DFT results

formula & symmetry & case & theory & remark & result \\
\hline
Mg$_{4}$SnSe$_{6}$ & Cc & Mg on the Sn site (Mg$_{Sn}$) & hybrid DFT (HSE06) & further charges may be stable & transition level above valence band (0/-2) 1.48 eV; transition level below conduction band (0/-2) 1.20 eV \\
La2NiSb & Pnma & (100) surface, ending in Sb over La and Ni & r2SCAN+rVV10 & - & surface energy 1.16 J/m² \\